{"formula": "bare, unpassivated amorphous Al2O3", "case": "surface Al atom (bonded to 2 O, and to F and C of the adsorbate; 0.1 Å above the adsorbate-free surface's top heavy atom) beside reacted CF2 (split into CF (on Al and O) and F (on Al)), θ = 0.90 nm⁻²", "xc": "PBEsol ΔSCF on r2SCAN+rVV10 geometries", "remark": "its lab check passed, but had no case like this; one small patch, and a learned potential made the glass; other products may be lower", "Al 2p3/2 binding energy shift relative to the substrate peak [eV]": -0.48}
{"formula": "bare AlN(10-10)", "case": "surface Al atom (bonded to 3 N, and to C of the adsorbate; level with the adsorbate-free surface's top heavy atom) beside intact adsorbed hexafluorobutadiene, coverage 1.08 per nm²", "xc": "HSE06 ΔSCF on r2SCAN+rVV10 geometries", "remark": "its lab check passed, but had no case like this; at best metastable, as a reacted form is lower", "Al 2p3/2 binding energy shift relative to the substrate peak [eV]": 0.80}